First-principles data

| Compound | Space group | Case | Method | Remark | Result |
|---|---|---|---|---|---|
| ordered In0.75Ga0.25N | Cm, monoclinic | vanadium on the Ga site, in equilibrium with the competing phases the host would decompose into | r²SCAN with HSE06 band edges | further charges may be stable; Its formation energy is below zero at every Fermi level, so either the crystal takes up this defect in bulk, or a competing phase that would limit it isn't listed | formation energy in the +2 charge state with the Fermi level at the valence band maximum -2.10 eV; formation energy in the +1 charge state with the Fermi level at the valence band maximum -1.11 eV; formation energy in the 0 charge state with the Fermi level at the valence band maximum -0.11 eV |
| ordered Mg0.75Hg0.25O | Cmmm, orthorhombic | Li on the Hg site (Li_Hg), in equilibrium with the competing phases the host would decompose into | r²SCAN with HSE06 band edges | further charges may be stable; Its formation energy is below zero at every Fermi level, so either the crystal takes up this defect in bulk, or a competing phase that would limit it isn't listed | formation energy in the 0 charge state with the Fermi level at the valence band maximum -0.24 eV; formation energy in the -1 charge state with the Fermi level at the valence band maximum 0.44 eV |
| antipolar orthorhombic ZrO2 | - | Nb on the Zr site (Nb_Zr), growth conditions giving the lowest defect formation energy | r²SCAN with HSE06 band edges | - | formation energy in the +1 charge state with the Fermi level at the valence band maximum -3.52 eV; formation energy in the 0 charge state with the Fermi level at the valence band maximum 0.54 eV; formation energy in the -1 charge state with the Fermi level at the valence band maximum 4.99 eV |
| La4Si2O7Se3 | I41/amd, tetragonal | Zr on the La site (Zr_La), Wyckoff position 16h (0, 0.01, 0.33), at the chemical potential limit most favourable to the defect | r²SCAN with HSE06 band edges | - | formation energy in the +2 charge state with the Fermi level at the valence band maximum 0.23 eV; formation energy in the +1 charge state with the Fermi level at the valence band maximum 0.02 eV |
| TiSnO4 | I41md, tetragonal | Nb on the Ti site (Nb_Ti), growth conditions giving the lowest defect formation energy | r²SCAN with HSE06 band edges | further charges may be stable | formation energy in the +1 charge state with the Fermi level at the valence band maximum -2.77 eV; formation energy in the 0 charge state with the Fermi level at the valence band maximum 0.46 eV |
| ordered Hf0.5Zr0.5O2 | P21, monoclinic | Zr monovacancy (V_Zr), growth conditions giving the lowest defect formation energy | r²SCAN with HSE06 band edges | - | formation energy in the +1 charge state with the Fermi level at the valence band maximum 5.74 eV; formation energy in the 0 charge state with the Fermi level at the valence band maximum 6.79 eV; formation energy in the -1 charge state with the Fermi level at the valence band maximum 8.15 eV; formation energy in the -2 charge state with the Fermi level at the valence band maximum 9.87 eV; formation energy in the -3 charge state with the Fermi level at the valence band maximum 11.60 eV; formation energy in the -4 charge state with the Fermi level at the valence band maximum 13.45 eV |
| Hf3GeO8 | P-43m | N on O's site, site 4e at 0.2 0.2 0.2, in the growth that favours it most | r²SCAN with HSE06 band edges | - | formation energy in the +2 charge state with the Fermi level at the valence band maximum 0.20 eV |
| GeSi2O6 | C2/c | Sb on Ge's site, in the growth that favours it most | r²SCAN with HSE06 band edges | - | formation energy in the +1 charge state with the Fermi level at the valence band maximum -1.46 eV; formation energy in the 0 charge state with the Fermi level at the valence band maximum 1.97 eV; formation energy in the -1 charge state with the Fermi level at the valence band maximum 6.12 eV |